Simulation summary

crystal	space group	method	result
TiRhSn	F-43m	r2SCAN meta-GGA	maximum local magnetic moment 0.66 μB; magnetisation μ<sub>0M</sub> 0.20 T; abs(P(E<sub>F</sub>)) 84 %; energetic preference for ferromagnetism over the lowest-lying alternative ordering 32 meV per magnetic atom
Li7Be4Mo9Si14N36	Cm	r2SCAN+rVV10	mass per unit volume 4.65 g/cm^3; E<sub>hull</sub> (compound itself excluded from the hull) 4 meV per atom; cohesive energy (E<sub>coh</sub>) 5.77 eV atom⁻¹; density of states at the Fermi level 0.05 per eV per atom
Ti<sub>5</sub>Ge<sub>4</sub>N<sub>3</sub>	#166	r2SCAN meta-GGA	modulus of elasticity in shear 90 GPa; elastic modulus (E) 230 GPa
potassium tin antimonide KSn<sub>2</sub>Sb<sub>2</sub>	#12	r2SCAN+rVV10	modulus of elasticity in shear 18 GPa; elastic modulus (E) 45 GPa